GGA-PBE gives a two-dimensional structure of VSnSe$_{4}$ [P2/m] (1-layer-thick film) a density of states within about 0.2 eV of the Fermi energy of 0.494 states/eV per atom and a spin polarisation in the vicinity of the Fermi level of 68.99 %.
LDA predicts that PtNiSi$_{2}$ (010) [Pmc2$_{1}$] (11.6 Å slab) has a density of states within about 0.2 eV of the Fermi energy of 0.479 states/eV per atom.
WC gives CoCuAl (110) [I4mm] (8.0 Å slab) a density of states within about 0.2 eV of the Fermi energy of 0.827 states/eV per atom.
GGA-PBE predicts that Fe$_{2}$SeTe [P$\bar{6}$m2] has a density of states within about 0.2 eV of the Fermi energy of 1.010 states/eV per atom, a spin polarisation in the vicinity of the Fermi level of -27.71 % and a largest atomic spin magnetic moment of 1.657 Bohr magnetons.
vdW-DF-C09 predicts that Hf$_{3}$TiC$_{2}$N$_{2}$ [P4mm] has a density of states within about 0.2 eV of the Fermi energy of 0.244 states/eV per atom.
WC predicts that FeB-type HfSi (001) [Pnma] (15.6 Å slab) has a density of states within about 0.2 eV of the Fermi energy of 0.540 states/eV per atom.
r²SCAN predicts that ThRu$_{2}$B$_{2}$ (001) [Fddd] (5.0 Å slab) has a density of states within about 0.2 eV of the Fermi energy of 0.280 states/eV per atom.
GGA-PBE predicts that AgCd (11$\bar{2}$0) [P$\bar{6}$m2] (7.5 Å slab) (remark: doubtful) has a density of states within about 0.2 eV of the Fermi energy of 0.429 states/eV per atom.
GGA-PBE predicts that the (100) surface of ScTaGa2Si2 [C2] (6.7 Å film) (remark: doubtful: the cell's symmetry or starting geometry may have kept it from a lower structure) has a density of states within about 0.2 eV of the Fermi energy of 0.668 states/eV per atom.
RPBE gives SrZn2Ag [P4/mmm] a density of states within about 0.2 eV of the Fermi energy of 0.534 states/eV per atom and a mean Fermi speed of 5.157 10⁵ m/s.
GGA-PBEsol gives the (11-20) surface of ZrMoN2 [P-6m2] (8.9 Å film) a density of states within about 0.2 eV of the Fermi energy of 0.660 states/eV per atom.
GGA-PBEsol gives Pt$_{2}$Si$_{3}$ (0001) [P6$_{3}$/mmc] (12.0 Å slab) a density of states within about 0.2 eV of the Fermi energy of 0.301 states/eV per atom.